r2SCAN+rVV10 predicts that a-Zr24La5.5Si4.8O65.8 (remark: a learned potential made the glass; this method failed its lab check; its conductivities tend to be low) has a Allen-Feldman thermal conductivity (100 K) of 0.442 W/(m K), a Allen-Feldman thermal conductivity (150 K) of 0.617 W/(m K), a Allen-Feldman thermal conductivity (200 K) of 0.740 W/(m K), a Allen-Feldman thermal conductivity (250 K) of 0.825 W/(m K), a Allen-Feldman thermal conductivity (400 K) of 0.958 W/(m K) and a Allen-Feldman thermal conductivity (500 K) of 0.999 W/(m K).
r2SCAN+rVV10 gives a-SiCN:H (13 at.% Si, 43 at.% C, 15 at.% N and 29 at.% H, 1.940 g/cm3) (remark: a learned potential made the glass; this method failed its lab check; its conductivities tend to be low) a Allen-Feldman thermal conductivity (600 K) of 1.04 W/(m K).
r2SCAN+rVV10 gives a-GeTe (atomic ratio Ge:Te = 13:87) (remark: a learned potential made the glass; this method failed its lab check; its conductivities tend to be low) a Allen-Feldman thermal conductivity (100 K) of 0.123 W/(m K), a Allen-Feldman thermal conductivity (150 K) of 0.127 W/(m K), a Allen-Feldman thermal conductivity (200 K) of 0.128 W/(m K), a Allen-Feldman thermal conductivity (250 K) of 0.129 W/(m K), a Allen-Feldman thermal conductivity (400 K) of 0.130 W/(m K) and a Allen-Feldman thermal conductivity (500 K) of 0.130 W/(m K).
r2SCAN+rVV10 predicts that a-Hf21.5La10.4Ta2.8O65.4 (remark: a learned potential made the glass; this method failed its lab check; its conductivities tend to be low) has a Allen-Feldman thermal conductivity (600 K) of 0.884 W/(m K).
r2SCAN+rVV10 gives a-Hf–Y–Al–La–O–N (20.1 at.% Hf, 8.4 at.% Y, 7.1 at.% Al, 6.3 at.% La, 29.1 at.% O and 29.1 at.% N) (remark: a learned potential made the glass; this method failed its lab check; its conductivities tend to be low) a Allen-Feldman thermal conductivity (600 K) of 0.846 W/(m K).
r2SCAN+rVV10 gives a-In33Zn8.8O58.2 (remark: a learned potential made the glass; this method failed its lab check; its conductivities tend to be low) a Allen-Feldman thermal conductivity (100 K) of 0.468 W/(m K), a Allen-Feldman thermal conductivity (150 K) of 0.615 W/(m K), a Allen-Feldman thermal conductivity (200 K) of 0.716 W/(m K), a Allen-Feldman thermal conductivity (250 K) of 0.784 W/(m K), a Allen-Feldman thermal conductivity (400 K) of 0.883 W/(m K) and a Allen-Feldman thermal conductivity (500 K) of 0.912 W/(m K).
r2SCAN+rVV10 gives a-GeTeSe (atomic ratio Ge:Te:Se = 37:50:13) (remark: a learned potential made the glass; this method failed its lab check; its conductivities tend to be low) a Allen-Feldman thermal conductivity (600 K) of 0.143 W/(m K).
r2SCAN+rVV10 predicts that a-Si–Al–O–N (21.7 at.% Si, 17.7 at.% Al, 41.8 at.% O and 18.8 at.% N) (remark: a learned potential made the glass; this method failed its lab check; its conductivities tend to be low) has a Allen-Feldman thermal conductivity (100 K) of 0.488 W/(m K), a Allen-Feldman thermal conductivity (150 K) of 0.759 W/(m K), a Allen-Feldman thermal conductivity (200 K) of 0.964 W/(m K), a Allen-Feldman thermal conductivity (250 K) of 1.12 W/(m K), a Allen-Feldman thermal conductivity (400 K) of 1.38 W/(m K) and a Allen-Feldman thermal conductivity (500 K) of 1.47 W/(m K).